Simulation summary

titanium trialuminide (TiAl₃) in #139, Fᵢ diffusion / DFT (r2SCAN) (remark: not checked against measurements) / E_m in the (001) plane (w/o ZPE) 0.17 eV / E_m in the (001) plane (incl. ZPE) 0.15 eV
O-transfer step from adsorbed HCO to the Ru(10-11) surface, HCO* → CH* + O* / r2SCAN+rVV10//rev-vdW-DF2 (remark: the same calculation in rev-vdW-DF2 missed its lab check) / transition-state energy relative to the adsorbed reactant 0.60 eV
amorphous Al2O3 with 7.2 OH per nm², inhibitor layer of butanoic acid (bound by nPrCOOH + OH* → C4H7O2* + H2O), 1.11 nm² cell / optB88-vdW//r2SCAN+rVV10 (remark: r2SCAN+rVV10 missed its lab check on layers' densities and losses; one patch of a glass that a learned potential made; the slab has a lower form) / differential adsorption reaction energy per molecule, 0 → 0.9 molecules/nm² (negative = exothermic) -0.89 eV / differential adsorption reaction energy per molecule, 0.9 → 1.8 molecules/nm² (negative = exothermic) -0.94 eV / differential adsorption reaction energy per molecule, 1.8 → 2.7 molecules/nm² (negative = exothermic) -0.76 eV / differential adsorption reaction energy per molecule, 2.7 → 3.6 molecules/nm² (negative = exothermic) -0.48 eV / differential adsorption reaction energy per molecule, 3.6 → 4.5 molecules/nm² (negative = exothermic) -0.22 eV / differential adsorption reaction energy per molecule, 4.5 → 5.4 molecules/nm² (negative = exothermic) 0.41 eV
gas-phase reaction SbH2(tBu) → SbH + isobutane / PBE0-D3(BJ) (remark: not checked against measurements) / ΔH_298K for the reaction 65.7 kJ/mol / reaction entropy at 298 K and 1 bar 138 J/(mol K)
an isolated pair of neutral Se and Pd atoms, lowest electronic state found, positive if the Pd end is positive / scalar-relativistic r2SCAN / net electric dipole at a pair distance of 0.3 Å -1.96 D / net electric dipole at a pair distance of 0.4 Å -0.88 D / net electric dipole at a pair distance of 0.45 Å -1.78 D / net electric dipole at a pair distance of 0.5 Å -1.07 D / net electric dipole at a pair distance of 0.6 Å -1.43 D / net electric dipole at a pair distance of 0.7 Å -1.75 D
sulfur impurity at the CSL Σ5 (210)[001] symmetric tilt boundary in fcc copper, substituting on the most compressed Cu site, one solute atom per 0.86 nm² / DFT (r2SCAN) (remark: this method missed its lab check) / segregation energy relative to a substitutional site in bulk Cu (negative = favorable segregation) -0.07 eV
hydrogenated amorphous carbon (a-C:H) with 36% H (modelled as C96H54), one Ne atom, at one cell's bottleneck, in a ring of 27 C atoms, centred 1.46 Å from the nearest atom of the undisturbed glass, closest contact Ne to H 1.97 Å, at the transition state / r2SCAN+rVV10 (remark: the glass is a bond-switching model) / q_Bader(Ne) -0.05 e / largest single-atom displacement of the glass network 0.62 Å / ΔE_strain of the amorphous host 0.32 eV
dissociation of adsorbed BN into adsorbed B and N on Rh(211) / harmonic transition-state theory on RPBE//rev-vdW-DF2 / log10 of the forward rate constant in s⁻¹ at 200 °C 1.3 / log10 of the forward rate constant in s⁻¹ at 300 °C 3.3 / log10 of the forward rate constant in s⁻¹ at 400 °C 4.7 / log10 of the reverse rate constant in s⁻¹ at 300 °C, per site at unit coverages 3.7
polar orthorhombic (Pca21) ZrO2 with Sc on 12.5% of the cation sites and F on 6.25% of the anion sites, stress-free, one quasi-random Zr28Sc4O60F4 cell, uniform polarization reversal with oxygen crossing the cation planes, through Pbcm / r2SCAN+rVV10 (remark: not checked against measurements) / barrier height for polarization switching 114.6 meV per formula unit / energy of the switched state referenced to the as-built state, dopants staying on the same sites -0.1 meV per formula unit / switched charge density along c divided by two (P_s) 62.5 μC/cm²
monoclinic zirconium dioxide in #14, Cl(O)-V(O) pair, charge -2, spin 1/2, on the O site with 4 Zr at a mean 2.21 Å and the O site with 3 Zr at a mean 2.09 Å, about C1 symmetry, nucleus: Zr with 7 O at 2.05 to 2.40 Å, 5.65 Å from the atom with the most spin / PBEsol on HSE06 geometries / atomic spin population (Voronoi partitioning) -0.005 electrons
gas-phase reaction TaCl4(OAc) → TaCl4 + OAc / r2SCAN-D4//PBE0-D3(BJ) (remark: not checked against measurements) / bond-breaking enthalpy at 298 K 392.3 kJ/mol
4-cation-layer unsupported (101) slab of anatase TiO₂ (space group I41/amd), 2×1 cell, with 2 × (O added as a peroxide) on each face per 39 Å² cell / one-shot HSE06 on r2SCAN+rVV10 orbitals and geometries (remark: not checked against measurements; one-shot gaps come out too wide in this compound; the k-mesh can miss a band edge) / electron affinity referenced to the mean vacuum level of the two surfaces 3.98 eV / calculated E_g (counting any surface states) 4.1 eV